DFT results

Compound	System	Theory	Remark	lg(k_rev/s⁻¹) at 300 °C, site-normalised, unit coverages
step SiH2I2* → SiHI2* + H* on I-precovered CsCl-type RuSi(110) (Ru/Si termination, 5.1 I nm⁻²)	lateral cell area: 0.97 nm²	harmonic transition-state theory on RPBE//rev-vdW-DF2	the layer rearranges into a higher form than its reference, and a lower one may exist	7.4
Ru(CH3CH(CH2)CH3)Cl(CO)3* + H* → RuCl(CO)3* + CH3CH(CH3)CH3* on the Al/Ru-terminated RuAl(110) surface	-	harmonic transition-state theory on rev-vdW-DF2	this method missed its lab check on barriers; a much lower path may exist	-2.4
the reaction MoCl5* → MoCl4* + Cl* on Si-terminated tetragonal MoSi2(112) precovered with 19.4 Mo per nm²	1.24 nm² cell	harmonic transition-state theory on r2SCAN+rVV10//rev-vdW-DF2	the same calculation in rev-vdW-DF2 missed its lab check on clean surfaces' barriers; an adsorbed state may be short-lived; it may split as it lands; the surface itself rearranges; the layer rearranges into a lower form than its reference; the saddle has no imaginary mode on a rigid slab; further bonds break past the saddle	-6.9
H transfer from adsorbed SiH3CH3 to the Ni/Si-terminated NiSi(010) surface (unit cell with b < a < c) to give SiH2CH3* and H*	-	harmonic transition-state theory on optB88-vdW//rev-vdW-DF2	the same calculation in rev-vdW-DF2 missed its lab check on barriers; a bond is so stretched that an adsorbate may be little more than its pieces; the barrier may be too low, as DFT didn't follow the whole path	6.4